Simulation summary

| compound | space group | method | bulk modulus [GPa] |
|---|---|---|---|
| tetragonal Ba2CuO2F2 | I4/mmm | r²SCAN | 88 |
| Sr2NiSbN | P4/mmm | r²SCAN | 66 |